formula	symmetry	theory	energy separation between the two highest valence bands [eV]
Cu<sub>2</sub>KP	I4<sub>1</sub>/amd	r2SCAN	0.00